{"compound": "ordered Hf0.25Ti0.75Si0.5Ge0.5", "space_group": "Pm, #6", "system": "uniaxial [001] strain of +1.5%", "method": "PBEsol", "mean density of states in a window of roughly ±0.2 eV centred on EF [states/eV per atom]": 0.316, "E_strained − E_unstrained [meV atom⁻¹]": 1.657, "longitudinal stress in uniaxial tension (+) or compression (−) [GPa]": 2.266}
{"compound": "GaTaO4", "space_group": "C2/m", "method": "PBEsol", "remark": "doubtful", "hole eff. mass (directional harmonic avg.) [m_0]": 2.747}